Compound, Case, Method, Remark, Result
P at the fcc Rh Σ9 (221)[1-10] symmetric tilt GB, "substituting on the most compressed Rh site, one solute atom per 0.87 nm²", DFT (r2SCAN), this method missed its lab check, impurity segregation energy with respect to the substitutional position in bulk Rh (negative = attractive) -0.09 eV
Cu solute at the Rh(111)∥bcc-Ta(110) CSL interface, "one solute atom per 0.75 nm², matched at 6:5 surface cells, rotated by 19.5°, Ta strained by -0.4% and -2.4%", RPBE, "not checked against measurements; an idealized interface, with no sites tried inside the Ta", segregation energy at the preferred site with respect to the substitutional position in bulk Rh (negative = exothermic) -0.16 eV
fluorine segregated at the Rh(111)∥Ti(0001) coincidence interface, "one solute atom per 1.00 nm², matched at 16:13 surface cells, rotated by 13.9°, Ti strained by 1.6% and 1.6%", RPBE, "not checked against measurements; an idealized interface, with no sites tried inside the Ti; a lower structure may exist", segregation energy at the preferred site with respect to the substitutional position in bulk Rh (negative = exothermic) -4.13 eV
S segregant at the Al-terminated Rh(111)/α-Al2O3(0001) coincidence interface, "one solute atom per 0.75 nm², matched at 3:1 surface cells, rotated by 30°, Al2O3 strained by -2.2% and -2.2%", DFT (r2SCAN), "not checked against measurements; an idealized interface, with no sites tried inside the Al2O3; the cell's two interfaces act on each other across the thin layer; the host has moments that may be an artifact", segregation energy at the preferred site with respect to the substitutional position in bulk Rh (negative = exothermic) -1.15 eV
Mg segregant at the Ti-terminated Rh(111)/TiN(111) coincidence interface, "substituting on the most compressed Rh site, one solute atom per 1.00 nm², matched at 16:13 surface cells, rotated by 13.9°, TiN strained by -0.4% and -0.4%", DFT (r2SCAN), "not checked against measurements; an idealized interface, with no sites tried inside the TiN", impurity segregation energy with respect to the substitutional position in bulk Rh (negative = attractive) 0.04 eV
"S at the Rh/TaN coincidence phase boundary, (111) plane of Rh against the Ta-terminated (0001) plane of WC-type TaN", "one solute atom per 1.00 nm², matched at 16:13 surface cells, rotated by 13.9°, TaN strained by 1.5% and 1.5%", DFT (r2SCAN), "not checked against measurements; an idealized interface, with no sites tried inside the TaN", segregation energy at the preferred site with respect to the substitutional position in bulk Rh (negative = exothermic) -0.69 eV
Si at the Rh(111)/β-Si3N4(0001) coincidence interface, "one solute atom per 1.56 nm², matched at 25:3 surface cells, rotated by 30°, Si3N4 strained by 2% and 2%", DFT (r2SCAN), "not checked against measurements; an idealized interface, with no sites tried inside the Si3N4", segregation energy at the preferred site with respect to the substitutional position in bulk Rh (negative = exothermic) -0.87 eV
Cu at the Rh(111)/3C-SiC(111) coincidence interface with Si-terminated SiC, "one solute atom per 0.75 nm², matched at 4:3 surface cells, rotated by 30°, SiC strained by 0.7% and 0.7%", RPBE, "not checked against measurements; an idealized interface, with no sites tried inside the SiC", segregation energy at the preferred site with respect to the substitutional position in bulk Rh (negative = exothermic) -0.22 eV
"P at the Rh/SiO2 coincidence phase boundary, (111) plane of Rh against the O-terminated (0001) plane of α-quartz SiO2", "one solute atom per 0.81 nm², matched at 13:4 surface cells, rotated by 13.9°, SiO2 strained by -1.5% and -1.5%", DFT (PBEsol), "not checked against measurements; an idealized interface, with no sites tried inside the SiO2; a lower, rearranged form isn't counted", segregation energy at the preferred site with respect to the substitutional position in bulk Rh (negative = exothermic) -1.10 eV